crystal & symmetry & theory & mean distance from Ba to its 5 nearest neighbours [Å] \\
\hline
BaCaZnN₂ & Cmcm & GGA-PBE & 2.784 \\
Ba₃CaZn₂N₄ & Amm2 & GGA-PBE & 2.845 \\